1. CoNiW$_2$Sb$_4$ (cobalt nickel tungsten antimonide) (P$\bar{3}$m1, #164): r2SCAN+rVV10 heat of formation 0.26 eV/atom
2. Sb$_2$O$_2$Se (P2$_1$/m, #11): r2SCAN+D4 heat of formation -0.92 eV/atom
3. Ga2Al2N3P (P3m1), at 5 GPa: PBEsol density of states within about 0.2 eV of the Fermi energy 0.080 states/eV per atom
4. intermetallic PdAuAgIn (I$\bar{4}$m2, #119), -3.6% biaxial strain in the (100) plane: PBEsol density of states within about 0.2 eV of the Fermi energy 0.361 states/eV per atom, avg. Fermi velocity v$_F$ 9.636 10⁵ m/s, strain energy 17.72 meV/atom, direction-averaged in-plane stress σ$_{ip}$ (positive for tension) -5.588 GPa